Computed values

Formula; Space group; Theory; Total energy with respect to the P3221 structure [meV per atom]
fluorite-type silicon(IV) oxide; -; DFT (PBE); 1262
α-quartz germanium oxide; P3121; MACE-MPA-0 (machine-learned potential); 0.00